Compound	Space group	System	Functional	Remark	Result
hydrogenated amorphous silicon carbon nitride (SiCN:H) with 39 at.% H (model composition Si₃₆N₂₂C₂₈H₅₄)	-	reaction Si-CH3 + HF → Si-F + CH4 of one molecule with one Si-CH3 bond, at one 1.87 Å bond picked as typical, with the attacked Si bonded to 2 N and 2 C, and the leaving C to 3 H and 1 Si at angles of 107°, 111° and 115° to the bond	PBE0-D3(BJ) on r²SCAN+rVV10 geometries	barely checked against measurements; the glass is a bond-switching model; probably about 0.2 eV too low, to judge by coupled cluster on molecules	relative TS energy ΔETS (w.r.t. the gas-phase reactant and guest-free glass) 1.68 eV; transition-state energy above the molecule's lowest state beside the bond 1.27 eV
gas-phase ion-pair formation e⁻ + HfCp2(OH)2 → HfCp2(OH)⁺ + OH⁻ + e⁻	-	-	PBE0-D3(BJ)//ωB97X-D3(BJ)	not checked against measurements	reaction threshold energy from thermochemistry at 0 K 8.58 eV
gaseous [Ba(OMe)2]2	-	-	PBE0-D3(BJ)	-	shortest Ba-O distance, centre to ligand 2.293 Å; r_max(Ba–O), central atom to ligand 2.785 Å; IAO atomic charge at the Ba center 1.92 e; QTAIM charge on the central Ba 1.63 e; M···M distance (M = central atom) 3.514 Å
anatase titania	-	Ni-for-Ti substitution	G₀W₀@r²SCAN + r²SCAN relaxation energies	less sure for a partly filled d or f shell; the host's gap is unsure; a doubtful quasiparticle; not converged with the cell's size; not checked against measurements	triple donor level (+3/+2) above Ev 0.05 eV
amorphous In-Ga-Zn oxide (In:Ga:Zn = 2:1:2)	-	In atom (bonded to 6 O; 3.65 Å from the defect) at interstitial H (charge -1; as a hydroxyl; nearest metals In at 2.6 Å, In at 2.6 Å, Zn at 2.7 Å, Zn at 2.8 Å and Zn at 3.0 Å)	r2SCAN	such values missed their lab check, which had only other elements; a learned potential made the glass; it may ionize in a larger cell; metals trap two of the electrons, and in HSE06 such forms are almost never as stable as charge +1; includes a lasting rearrangement of the glass; the sign means little, as η is near 1	C_Q(¹¹⁵In) -181 MHz; electric field gradient asymmetry parameter 0.94
Σ13 (320)[001] symmetric tilt grain boundary in rock-salt MgO	-	-	r2SCAN	not checked against measurements	work of separation W_sep to relaxed, clean crystal surfaces 2.37 J/m2; work of separation of the perfect crystal along the grain boundary planes 4.17 J/m2
tetragonal YC2	I4/mmm	(001) top surface, current along [100], single crystal with fully diffuse surfaces	r²SCAN + a Boltzmann size-effect model	not checked against measurements; its bulk resistivity comes from a calculation that missed its lab check	ρ(295 K) of a square wire, w = h = 5 nm 48.9 uOhm cm; ρ(295 K) of a square wire, w = h = 10 nm 32.5 uOhm cm; ρ(295 K) of a square wire, w = h = 20 nm 24.5 uOhm cm
oxygen interstitial (O_i) in amorphous In-Ga oxide with In:Ga = 1:5	-	at a site where it rests at charge 0 as a peroxide ion, with O bonded to Ga at 1.95 Å, Ga at 1.98 Å, and O bonded to Ga at 1.92 Å, In at 2.58 Å	HSE06 (relaxed in HSE06)	a learned potential made the glass; not checked against measurements, and a related check on crystals missed; one site in one model	acceptor level (0/-1) below Ec 1.40 eV; double acceptor level (-1/-2) below Ec 1.79 eV; transition level (0/-2) above Ev 1.57 eV; acceptor level (0/-1) above Ev 1.76 eV; double acceptor level (-1/-2) above Ev 1.38 eV
alpha-germanium	-	defect pair of H at an interstitial site and F at an interstitial site, at the measured lattice, charge 0, atom: Ge with 4 Ge at 2.43 to 2.45 Å, 4.9 Å from the defect	HSE06 ΔSCF on r²SCAN geometries	such values missed their lab check; one k-point can split like atoms by about 0.3 eV	ΔEB(Ge 2p) relative to the perfect crystal -0.12 eV
two-atom system of uncharged La and Tl in free space	-	lowest electronic state found, head-on collision, by centre-of-mass energy	scalar-relativistic MP2	not checked against measurements; less sure, as one determinant describes the pair poorly	turning-point distance for a collision energy of 1000 eV 0.789 Å
indium(III) nitride	P6₃mc, #186	intrinsic I2 fault on the (0001) plane, under 3% tensile strain along the plane's normal, counting the work against that constant stress	r2SCAN	-	dilatation normal to the fault plane 0.029 Å; fault-induced potential step ΔV (electron potential energy), crossing towards the cation face -0.137 eV
an extra Zn atom in organosilicate glass (SiCOH) with CH2 as a quarter of its bridges	-	Fermi level at mid-gap	HSE06 on r²SCAN geometries	not checked against measurements; the glass is a bond-switching model; no lower charge was tried	ground-state charge state 0.00 e
HfSiO4	I41/amd	interstitial H next to interstitial H, in its lowest form at each charge	DD-r²SCAN	not checked against measurements	defect relaxation volume for q = 0 3.3 Å³; slope of the defect formation energy versus biaxial strain in the (001) plane (tensile positive) for charge state 0 -115 meV/%; dE_f/dε (uniaxial stress ∥ [100], tensile ε > 0, q = 0) -54 meV/%
P21/c Hf₀.₅Zr₀.₅O₂ with 3.12% of the cations replaced by Mg, charge-balanced by O vacancies at 1.56% site concentration	-	clamped to the polar phase's (111) plane at +1% biaxial strain, in its own lowest orientation, one quasi-random Zr16Hf15MgO63 cell	PBEsol	not checked against measurements	orientationally averaged static dielectric constant, clamped cell 20.3; strain-clamped static relative permittivity normal to the film, long axis at about 55° and twofold axis at about 55° to the normal, which lies in the obtuse angle 21.7; tr(ε∞)/3 5.25; lowest principal low-frequency permittivity at constant strain, electronic plus ionic 17.6; intermediate principal static κ at fixed strain 21.0; largest principal static εr at constant strain 22.3
gallium(III) nitride	P6₃mc, #186	wurtzite structure, in compression along [2-1-10], other stresses relaxed	r2SCAN	past the first instability in r2SCAN	strain energy at 16% compressive strain 365.8 meV/atom; strain energy at 18% compressive strain 482.8 meV/atom; strain energy at 20% compressive strain 623.2 meV/atom; strain energy at 22% compressive strain 790.0 meV/atom; strain energy at 24% compressive strain 987.2 meV/atom; strain energy at 26% compressive strain 1218.0 meV/atom
reaction MoCp(CO)2(NO)* → MoCp(CO)(NO)* + CO* on Mo(110) precovered with 4.6 H per nm²	-	1.75 nm² cell	rev-vdW-DF2	this method missed its lab check on clean surfaces' barriers	forward barrier Ea,fwd, referenced to the adsorbed reactant 0.57 eV; ETS relative to the gas-phase reactant -5.52 eV; change in transition-state energy from the clean surface, with both energies relative to the gas 0.07 eV